formula, functional, activation energy from the adsorbed reactant [eV]
reaction Hf(N(CH3)2)3(NH)* → Hf(HN(CH3)2)(N(CH3)2)2N* on Hf/N-terminated HfN(100), RPBE//rev-vdW-DF2, 1.73